Computed values

Within HSE, the (100) surface of CaAu2Si2 (I4/mmm) (10.8 Å film) is found to have a density of states within about 0.2 eV of the Fermi level of 0.318 states/eV per atom. Within SOGGA, the (10-10) surface of hexagonal Mg-Y-Al compound MgYAl (No. 194) (17.4 Å thick film) is found to have a density of states within about 0.2 eV of the Fermi level of 0.658 states/eV per atom.